Simulation summary

intermetallic Pd4GaBi (space group Pmna, No. 53) was studied in r2SCAN meta-GGA, where its Pd 4d partial density of states at the Fermi level per eV per Pd atom equals 0.27, its Ga 4s partial density of states at the Fermi level per eV per Ga atom equals 0.11, its Ga 4p partial density of states at the Fermi level per eV per Ga atom equals 0.26, its Bi 6s partial density of states at the Fermi level per eV per Bi atom equals 0.083 and its Bi 6p partial density of states at the Fermi level per eV per Bi atom equals 0.49.
Pd2CuAu2 (space group C2/m) was studied in r2SCAN meta-GGA, where its ωp equals 5.17 eV, its root mean square (RMS) electron velocity on the Fermi surface equals 6.84 ×10⁵ m/s, its ρλ equals 13.6 ×10⁻¹⁶ Ω m², its smallest intraband plasma frequency equals 4.85 eV, its largest principal plasma frequency equals 5.37 eV and its product of resistivity and electron mean free path along the most favourable axis equals 13.2 ×10⁻¹⁶ Ω m².